According to DFT-HSE06, Ag2BeSiTe4 (I-42m) has a theoretical minimum direct band gap of 0.96 eV, a D<sub>calc</sub> of 5.61 g/cc and a formation energy ΔE<sub>cp</sub> relative to the most competing phases of 62 meV atom⁻¹.
At the r²SCAN+U level, tetragonal AgO<sub>12</sub>Pb<sub>2</sub>V<sub>3</sub>Zn<sub>2</sub> (I4<sub>1</sub>/acd) shows an incompressibility of 109 GPa.
At the DFT-r2SCAN level, Tc5BeSi2 (I4/mcm) shows an incompressibility of 276 GPa.
At the DFT-r2SCAN level, SiO2 (Fdd2) shows a maximum electromechanical coupling coefficient k_t² of 0.7 %, a maximum longitudinal piezoelectric strain coefficient of 2.0 pC/N, a piezoelectric coefficient e<sub>33</sub> along the direction of its maximum of 0.13 C/m², a max. clamped-film piezoelectric constant e31,f of 0.15 C/m², a g<sub>33</sub>,max of 53.0 mV m/N and a (e<sub>31</sub>,f²/ε)_max of 0.6 GPa.